Calculated properties

Task: estimate the DFT-PBEsol result for scheelite hafnium germanate.
Answer: mean electron mass 0.74 m_e

Q: What does MACE-MPA-0 (machine-learned potential) give for rhombohedral AlScN2 [R-3m, no. 166] (+1% biaxial strain in the (10-10) plane)?
A: The volume is 10.1 Å³/atom.

Q: What does DFT (LDA) give for orthorhombic AlZnCuSb2 [Pmmm, no. 47]?
A: The volume is 20.3 Å³/atom.

Q: What does PBE+D3(BJ) give for MoNbSe4 [P-6m2]?
A: The volume is 20.4 Å³/atom.

Q: What does PET-OMat-S (machine-learned potential) give for orthorhombic In2Mn3Re3C2 [Pmmm, no. 47] (remark: not the ground state)?
A: The volume is 13.6 Å³/atom.

Q: What does DFT-PBEsol give for orthorhombic HfPbSi2O8 [Imm2, no. 44]?
A: The mean electron mass is 0.28 m_e.

Q: What does DFT-PBEsol give for CuPt-ordered Ga2AsSb [R3m, no. 160] (remark: doubtful)?
A: The density of states within about 0.2 eV of the Fermi level is 0.021 states/eV per atom.

Task: estimate the DFT (LDA) result for GeZrCSn [P3m1] (remark: doubtful: it includes the strain energy of another functional's geometry).
Answer: energy of formation 0.41 eV/atom

Q: What does HSE06@PBE give for orthorhombic Na4P3Br3 [Imm2, no. 44]?
A: The computed smallest direct gap is 2.434 eV.

Q: What does PET-OMat-S (machine-learned potential) give for hexagonal Ir4SiPd [P-6m2, no. 187]?
A: The lowest optical phonon at the zone centre (negative if imaginary) is -72.93 cm⁻¹.

Q: What does DFT-PBE give for Fe2CoNi5 [Pmmm] (-1.6% biaxial strain in the (100) plane)?
A: The density of states within about 0.2 eV of the Fermi level is 0.656 states/eV per atom, the spin polarisation near the Fermi level is -55.07 % and the largest spin moment on one atom is 2.764 μB.

Q: What does MACE-MPA-0 (machine-learned potential) give for rhombohedral ZrHfPb2O6 [R3m, no. 160]?
A: The bulk modulus is 126 GPa.

Task: estimate the DFT-PBEsol result for monoclinic Ta2O4Te [C2/m, no. 12] (at 6 GPa).
Answer: density 8.089 g/cm³, mean distance to the nearest neighbour 2.022 Å and mean distance from the Te site to its 2 nearest neighbours 2.940 Å

Q: What does DFT-PBEsol give for trigonal Al2NP [P3m1, no. 156] (+2% biaxial strain in the (0001) plane)?
A: The volume is 15.4 Å³/atom.

Task: estimate the PBE+D3(BJ) result for ZrCl4 [P2/c] (+0.75% biaxial strain in the (010) plane).
Answer: longest distance from Cl to its first shell of neighbours 2.677 Å and strain normal to the (010) plane -0.535 %

Q: What does rev-vdW-DF2 give for monoclinic AlIn3P4 [Pm, no. 6]?
A: The mean electron mass is 0.10 m_e.